First-principles data

the gas-phase protolysis Pt(MeCp)(CH3)3 + N2H4 → Pt(NH2NH)(MeCp)(CH3)2 + CH4 by ωB97X-D3(BJ) -> Pt-N distance (new bond in the first product) 2.01 Å, Pt-N Mayer bond order (new bond in the first product) 0.90, Hirshfeld charge on the Pt in the first product 0.51 e, H-C distance (new bond in the second product) 1.10 Å, H-C Mayer bond order (new bond in the second product) 1.00